Compound, Symmetry, Functional, Modulus of rigidity (Hill average) [GPa], Young's modulus (Voigt–Reuss–Hill average) [GPa], Elastic stiffness constant C11 [GPa], Elastic stiffness constant C12 [GPa], Elastic stiffness constant C13 [GPa], Elastic stiffness constant C33 [GPa]
Rh2Co3, P-6m2, PET-OMat-S (machine-learned potential), 102.0, 262.2, 361.9, 136.3, 115.4, 366.6